Computed values

According to DD-RSH-CAM, a Cl interstitial defect (Cl_i) in zircon-type ZrSiO4 has a d_min(Cl–Si), q = -2 of 2.19 Å and a d_min(Cl–Si), q = -3 of 2.10 Å.